With DFT (PBEsol), we obtain for AlGaP2 (P-4m2) (-2% biaxial strain in the (001) plane) a lattice parameter a of 3.782 Å, a unit cell dimension c of 16.65 Å, a volumetric mass density of 3.318 g/cm^3, a mean nearest-neighbor separation of 2.344 Å, a shortest bond length from P to its first coordination sphere of 2.339 Å and a largest P–ligand distance in the first coordination shell of 2.352 Å. Calculations on CrHg$_2$O$_3$ (C2/c, No. 15) with PBE+U yield a lattice parameter a of 15.45 Å, a unit-cell parameter b of 9.237 Å, a unit cell dimension c of 5.109 Å and a β (conventional cell) of 101.8 deg. With DFT (PBEsol), we obtain for Ag$_3$Ba$_2$LaO$_6$ (P4/mmm, No. 123) (+1.5% biaxial strain in the (110) plane) a lattice parameter a of 4.099 Å, a unit cell dimension c of 12.53 Å, a volumetric mass density of 6.573 g/cm^3, a mean nearest-neighbor separation of 2.230 Å, a shortest bond length from Ba to its first coordination sphere of 2.903 Å and a largest Ba–ligand distance in the first coordination shell of 3.022 Å. With rev-vdW-DF2, we obtain for Ge4STe3 (Pm) a lattice parameter a of 4.319 Å, a unit-cell parameter b of 4.115 Å, a unit cell dimension c of 11.93 Å, a volumetric mass density of 5.537 g/cm^3, a mean nearest-neighbor separation of 2.713 Å and a β (conventional cell) of 93.97 deg.